a-InGaZnO<sub>4</sub> cooled at a rate of 270 × 10¹² K/s, O atom (bonded to 1 In, 1 Ga and 1 Zn; 3.97 Å from the defect) at an O vacancy (charge +2; the missing O was bonded to 1 In, 1 Ga and 1 Zn; nearest metals Zn at 1.7 Å, In at 2.1 Å, Ga at 2.9 Å, Zn at 3.2 Å and Zn at 3.5 Å) by LAK on r2SCAN geometries (remark: such values missed their lab check; a learned potential made the glass; includes a lasting rearrangement of the glass) → quadrupole coupling C_Q of ¹⁷O 4.75 MHz